Simulation summary

Ag3ScGa2Se6 [I-4] was studied in PET-MAD-S 1.6 (machine-learned potential), where its bulk modulus equals 52 GPa. ZnNiMn₂C [P4/mmm] was studied in PET-OMat-S (machine-learned potential), where its bulk modulus equals 159 GPa.